Within DFT (r2SCAN), a Ga atom (bonded to 4 O; 2.31 Å from the defect) at interstitial H (charge -1; as a hydroxyl; nearest metals Ga at 2.3 Å, Ga at 2.6 Å, In at 2.7 Å, Ga at 2.8 Å and Ga at 3.1 Å) in amorphous In-Ga oxide (In:Ga = 1:5) (remark: not checked against measurements; a learned potential made the glass; metals trap two of the electrons, and in HSE06 such forms are almost never as stable as charge +1; without the cell's charged background, about 0.2 eV higher per unit of positive charge; with the core hole its sign may differ) is found to have a Ga 1s BE shift (initial state only) vs. mean Ga BE of the defect-free film of 0.61 eV and a change in the atom's initial-state Ga 1s binding energy on introducing the defect of 0.13 eV.